vdW-DF-cx gives RbKSe5 (Cm) a calculated widest gap near the Fermi level of 0.788 eV and a calculated gap between filled and empty levels of 0.788 eV.
DFT (r2SCAN) predicts that VIr3In2 (P4/mmm) has a lattice constant a of 2.937 Å, a lattice constant c of 11.02 Å, a density of 14.98 g/cm³, a mean distance to the nearest neighbour of 2.710 Å and a shortest distance between two atoms of 2.608 Å.
DFT (r2SCAN) predicts that a neutral vacant Ag site (site 3 of 5) in PdAu3Ag5Sn3 (P3m1) (supercell of 48 atoms) has a mean outward shift of the defect site's first shell of neighbours of -0.039 Å and a largest shift of a host atom of 0.103 Å.
DFT (r2SCAN) predicts that ordered Cs2S0.5Te0.5 (R-3m) has a lattice constant a of 6.050 Å, a lattice constant c of 29.81 Å, a density of 3.644 g/cm³, a mean distance to the nearest neighbour of 3.605 Å and a mean distance from Te to its 8 nearest neighbours of 3.813 Å.